First-principles data

Within optB88-vdW, Bi<sub>4</sub>Ir<sub>4</sub>TeSe<sub>3</sub> (R3) is found to have a minimum optical phonon frequency ω<sub>min</sub> at the Γ point (imaginary modes negative) of 74.72 cm⁻¹.

Ge<sub>3</sub>STe<sub>2</sub> (Cm) was studied in r2SCAN+rVV10 (remark: doubtful), where its direction-averaged hole mass m<sub>h</sub> (harmonic mean) equals 0.214 m_0.

Within DFT-LDA, Al<sub>2</sub>InN<sub>3</sub> (P-3m1) (pressure: 12 GPa) is found to have a calculated smallest direct gap of 3.435 eV.

Ti<sub>4</sub>S<sub>5</sub>Te<sub>3</sub> (P3m1) was studied in PET-OMat-S (machine-learned potential) (remark: doubtful: it includes the strain energy of another functional's geometry), where its ΔE<sub>f</sub> equals -1.05 eV/atom.

Within M06-2X, AlSc<sub>2</sub>N<sub>3</sub> (P2<sub>1</sub>/m) is found to have a calculated smallest direct gap of 4.272 eV.

Within PBEsol+SOC, anti-ThCr2Si2-type BiGd<sub>2</sub>O<sub>2</sub> (biaxial ε<sub>∥</sub> = +2%, (001) plane) is found to have a calculated electronic band gap of 0.00 eV.

Within DFT (r2SCAN), In3Al4As7 (R3m) is found to have a direction-averaged hole mass m<sub>h</sub> (harmonic mean) of 0.194 m_0.

ScZrSb (P4/nmm) was studied in DFT (r2SCAN), where its cell parameter a equals 4.104 Å, its unit-cell edge length c equals 7.990 Å, its crystallographic density D<sub>x</sub> equals 6.365 g/cc, its mean nearest-neighbour distance equals 2.934 Å, its avg. distance from Sc to its 5 NNs equals 2.916 Å and its avg. distance from Zr to its 5 NNs equals 2.986 Å.

SnSiGe2 (P-4m2) was studied in PET-OMat-S (machine-learned potential), where its cell volume per atom equals 25.7 Å3/atom.

PdTa (P4/mmm) was studied in DFT (r2SCAN), where its density of states within about 0.2 eV of the Fermi energy equals 0.725 states/eV per atom, its average Fermi velocity equals 5.317 10⁵ m/s, its Voigt–Reuss–Hill shear modulus equals 78.20 GPa, its Hill Young's modulus E<sub>H</sub> equals 210.1 GPa, its stiffness matrix element C11 equals 401.6 GPa and its stiffness matrix element C12 equals 110.4 GPa.

Within PET-OMAD-S (machine-learned potential), Pt<sub>3</sub>NiTi<sub>4</sub>Ge<sub>4</sub> (P-43m) is found to have a bulk modulus B<sub>0</sub> of 156 GPa.

Within DFT (PBEsol), Cd<sub>2</sub>AsI (I-42d) (pressure: 1 GPa) (remark: without LO-TO splitting) is found to have an ω<sub>max</sub>(Γ) of 252 cm⁻¹.

Within DFT (PBEsol), ZrSi5C6 (R3) is found to have a minimum optical phonon frequency ω<sub>min</sub> at the Γ point (imaginary modes negative) of 139.0 cm⁻¹, a direction-averaged optical dielectric constant of 9.261, a static refractive index n(0) averaged over directions of 3.043 and a birefringence n<sub>∥</sub> − n<sub>⊥</sub> relative to the optic axis of 0.057.

chalcopyrite GaLiSe<sub>2</sub> was studied in DFT (r2SCAN), where its direction-averaged hole mass m<sub>h</sub> (harmonic mean) equals 0.489 m_0 and its highest phonon frequency at q = 0 for the cell used in the calculation equals 339.8 cm⁻¹.

Li<sub>3</sub>H<sub>3</sub>I<sub>2</sub>ClBr<sub>3</sub> (Cm) (biaxial ε<sub>∥</sub> = +1%, (001) plane) was studied in MACE-MPA-0+D3(BJ) (machine-learned potential), where its cell volume per atom equals 25.1 Å3/atom.

Within optB88-vdW, NiCuBa<sub>2</sub>O<sub>4</sub> (C2/m) (-3% equibiaxial strain in (001), other strain components zero) is found to have a magnetic moment per atom of 0.12 Bohr magnetons per atom.